DFT results

Compound & System & Theory & Remark & Result \\
\hline
bare W(110) surface & reaction C9H13O3Si* + H2O → SiPh(OMe)3 + OH* at a full inhibitor layer of trimethoxy(phenyl)silane (bound by SiPh(OMe)3 → SiC9H13O3* + ½ H2; 1.3 per nm²), 10 Pa gas pressure, 1.48 nm² cell & transition-state theory on rev-vdW-DF2//r2SCAN+rVV10 & r2SCAN+rVV10 missed its lab check on layers' densities and losses; a higher saddle may lie on the way; crowded by its periodic images; some of the layer's molecules broke further as it was packed & log10 of the back-reaction rate constant in s⁻¹ at 250 °C 0.4; log10 of the reaction probability per surface collision at 250 °C -12.1 \\
AlN(0001), with NH2 on three in four of the top Al atoms and NH3 on the rest, carrying the product of N-H* + RuCp2 → N-Ru(C5H5)* + CpH & reaction Ru(C5H5)* + H2 → RuH* + CpH, lateral cell area: 1.00 nm² & HSE06-D3(BJ)//r2SCAN+rVV10 & not checked against measurements; a structure isn't fully relaxed; the polar slab has an unscreened field; the reference surface relaxed to a lower form & ΔE, separated reactants → separated products 2.98 eV; energy cost of desorbing the volatile by-product 2.00 eV \\
clean TiN(100) surface & reaction [C4H9S]* + Ru(EtCp)(NC4H4) → EtCp* + [C4H9S]Ru(NC4H4) (Ru(EtCp)(NC4H4) = (ethylcyclopentadienyl)(pyrrolyl)ruthenium) at a full inhibitor layer of butanethiol (bound by BuSH → C4H9S* + ½ H2; 5.6 per nm²), 10 Pa gas pressure, 1.78 nm² cell & transition-state theory on rev-vdW-DF2//r2SCAN+rVV10 & not checked against measurements; from a constrained structure, not a true saddle; its electronic state is in doubt; the final products' energy is unknown; the reference layer relaxed to a lower form; with estimated vibrations & log10 of the site-normalised net rate (s⁻¹) at 150 °C, parallel reactions not considered -100.5; log10 of the site-normalised net rate (s⁻¹) at 250 °C, parallel reactions not considered -81.5; log10 of the site-normalised net rate (s⁻¹) at 350 °C, parallel reactions not considered -68.6 \\
dried amorphous SiO2 surface exposing strained Si sites (free OH density 1.4 nm⁻²) & reaction O-[C3H9Si]* + HfCl4 → O-HfCl3* + [C3H9Si]Cl at a full inhibitor layer of (dimethylamino)trimethylsilane (bound by SiMe3(NMe2) → SiC3H9* + C2H6N*; 0.7 per nm²), 10 Pa gas pressure, 1.45 nm² cell & transition-state theory on HSE06-D3(BJ)//r2SCAN+rVV10 & not checked against measurements; one patch of a glass that a learned potential made; the slab has a lower form; with estimated vibrations & log k (base 10, k in s⁻¹) for the surface reaction from the adsorbed state at 250 °C -8.9 \\
bare Cu(111) surface & reaction MoO2(acac)2 → MoO2(acac)* + acac* (MoO2(acac)2 = bis(acetylacetonato)dioxomolybdenum), 10 Pa gas pressure, 1.48 nm² cell & transition-state theory on r2SCAN+rVV10 & this method missed its lab check on sticking probabilities; a higher saddle may lie on the way; crowded by its periodic images; the product can fall back, so it assumes a further step that takes 1 s; the saddle may be that of another motion; with estimated vibrations & log10 of the site-normalised net rate (s⁻¹) at 150 °C, parallel reactions not considered -6.0; log10 of the site-normalised net rate (s⁻¹) at 250 °C, parallel reactions not considered -5.2; log10 of the site-normalised net rate (s⁻¹) at 350 °C, parallel reactions not considered -4.6; log10 of the site-normalised net rate (s⁻¹) at 450 °C, parallel reactions not considered -4.6 \\
Ru(0001), with a full layer of H in fcc hollows & reaction MoF6 → MoF5* + F*, 1.01 nm² cell & r2SCAN+rVV10 & not checked against measurements & reaction energy before product desorption, relative to the separated reactants 0.77 eV \\
H-capped germanium (100)-(2×1) surface, one H on each atom of the dimers & reaction Ge-H* + Si2H6 → Ge-SiH3* + SiH4, lateral cell area: 1.28 nm² & optB88-vdW//r2SCAN+rVV10 & not checked against measurements; other bonds change too & reaction energy before product desorption, relative to the separated reactants -0.70 eV; ΔE, separated reactants → separated products -0.50 eV; energy cost of desorbing the volatile by-product 0.20 eV \\
bare Co(0001) surface & reaction C2H5O* + H2 → EtOH + H* at a full inhibitor layer of ethanol (bound by EtOH → C2H5O* + ½ H2; 5.4 per nm²), 10 Pa gas pressure, 1.47 nm² cell & transition-state theory on r2SCAN+rVV10 & this method missed its lab check on layers' densities and losses; a bond of the adsorbed molecule is much longer than in the gas; the loss may only thin the layer & log10 of the site-normalised net rate (s⁻¹) at 150 °C, parallel reactions not considered -3.2; log10 of the site-normalised net rate (s⁻¹) at 250 °C, parallel reactions not considered -2.1; log10 of the site-normalised net rate (s⁻¹) at 350 °C, parallel reactions not considered -1.3; log10 of the site-normalised net rate (s⁻¹) at 450 °C, parallel reactions not considered -0.7 \\